* Cd3STe2 (space group Imm2), -2% biaxial strain in the (001) plane: r²SCAN me* 0.10 mₑ
* ZnMn2TiO6 (space group R3), -1.5% biaxial strain in the (0001) plane: r2SCAN+rVV10 (remark: doubtful) me* 2.03 mₑ
* S (space group P21/c), at 4 GPa: rev-vdW-DF2 (remark: doubtful) me* 1.29 mₑ
* KLiCrO4 (space group I-4), +2% biaxial strain in the (001) plane: PBEsol me* 4.24 mₑ